| formula | space group | system | theory | remark | result |
|---|---|---|---|---|---|
| Si | - | Au–Al complex (Au_Si–Al_Si), M_tot = 1 μ_B at q = +1, M_tot = 2 μ_B at q = 0 | HSE06 + one-dimensional multiphonon theory | the spin is unsure; from an extrapolated curve; such values missed their lab check badly, and real capture can be far faster | σp(T = 300 K) for direct multiphonon capture of a hole at a defect of charge 0 2.1e-14 cm²; σp(T = 150 K) for direct multiphonon capture of a hole at a defect of charge 0 1.2e-14 cm²; σp(T = 450 K) for direct multiphonon capture of a hole at a defect of charge 0 2.5e-14 cm²; hole capture coefficient Cp at 300 K by direct multiphonon capture, initial charge state 0 3.3e-07 cm³/s; activation energy of the hole capture cross section near 300 K for charge state 0 0.02 eV |
| β-Ga2O3 | C2/m, #12 | F atom occupying an O lattice site, orientation-averaged, 1×10²⁰ cm⁻³ defects in the +1 charge state, three-coordinate oxygen site bonded to two octahedral gallium atoms, without scattering by free carriers | PBEsol (partly with r²SCAN force constants) + T-matrix and Boltzmann transport | the same calculation in r2SCAN missed its lab check on dopants that give free carriers; the defect's scattering is probably a little low | lattice thermal conductivity at 300 K with a boundary scattering length of 20 nm 5.48 W/mK; lattice thermal conductivity at 300 K with a boundary scattering length of 100 nm 8.85 W/mK; lattice thermal conductivity at 300 K with a boundary scattering length of 1000 nm 13.3 W/mK |
| YZnSn2 | P4/nmm, #129 | DFT-r2SCAN optimised crystal structure | PBEsol + Boltzmann transport with a constant mean free path | not checked against measurements | transverse orbital magnetoresistance Δρ/ρ at Bλ = 100 T nm (averaged over three axes) 2.9 %; transverse orbital magnetoresistance Δρ/ρ at Bλ = 1000 T nm (averaged over three axes) 71 %; longitudinal orbital MR ratio [ρ(B) − ρ(0)]/ρ(0) at Bℓ = 100 T nm, three-axis mean 1.8 %; longitudinal orbital MR ratio [ρ(B) − ρ(0)]/ρ(0) at Bℓ = 1000 T nm, three-axis mean 36 % |
| AlN | - | H–Ga complex (H_i–Ga_Al), charge +1, atom: Ga with 4 N at 1.93 to 1.95 Å, part of the defect | r²SCAN | - | net Bader charge on Ga in the ground state 1.61 e |
| the aqueous cleavage of the Si-F bond of Si(OH)3-F by water (helped by NH4⁺) | - | 3 further explicit waters, etchant at 1 mol/L, associative path | LC-ωPBE-D3(BJ)/SMD//B3LYP-D4 | this method missed its lab check | free energy of the pre-reaction complex with respect to the isolated reactants at 25 °C 15.7 kJ/mol; Gibbs energy of activation Δ‡G for TS1 measured from the isolated reactants (formation of the Si-O bond, 25 °C) 45.4 kJ/mol; ΔG(INT1, adduct) at 25 °C relative to separated reactants 39.4 kJ/mol; Gibbs free energy change from the separated reactants to the second intermediate, an adduct, at 25 °C 46.3 kJ/mol; free-energy change from the separated reactants to the third transition state at 25 °C (breaking of the Si-F bond and transfer of 2 H) 73.8 kJ/mol; G_rel of the product complex (25 °C, reference: infinitely separated reactants) 34.6 kJ/mol |
| GaN(0001), with three Cl for every four top Ga atoms | - | etch step *GaCl2 + *N + HF(g) + H2O(g) → *GaCl2-F + *N-H + H2O(g) (HF splitting its H-F bond over GaCl2 and N, with H2O as the proton's relay), A = 1.05 nm² per surface cell | ωB97M-V//r²SCAN+rVV10 | not checked against measurements; other bonds change too; the polar slab has an unscreened field; the product isn't quite the equation's | reaction energy at infinite separation of both reactants and products 0.45 eV; ΔE_rxn (separated reactants → adsorbed products, before desorption) -0.53 eV; E_des(product) 0.98 eV |
| dimerized (100) face of Si0.5Ge0.5, each dimer carrying OH on its silicon atom and H on its germanium atom, with the OH groups zigzagging from side to side along the row | - | O atom (bonded to Mo; one of 2 alike) of intact adsorbed MoO2Cl2, adsorbed at a surface density of 0.82 × 10¹⁴ per cm² | PBEsol ΔSCF on r²SCAN+rVV10 geometries | not checked against measurements; one random arrangement of the alloy; at best metastable, as a reacted form is lower; less sure, as electrons probably drifted into a level that the hole pulls down | O 1s core-level shift with respect to Mo-bound O in gaseous MoO2Cl2 -3.24 eV |
| hydroxylated monoclinic HfO2(-111) with terminal and bridging OH densities of 2.3 and 2.3 nm⁻² respectively | - | band of the O-H stretch of OH bonded to Hf (one mode per cell) at the reacting site before the step O-H* + SiMe3Cl → O-SiMe3* + HCl, A_cell = 1.3 nm² | r²SCAN+rVV10 | such values missed their lab check in r2SCAN+rVV10 | harmonic frequency 3809 cm⁻¹; Morse-corrected vibrational frequency 3623 cm⁻¹; ω_harm (D in place of H) 2772 cm⁻¹ |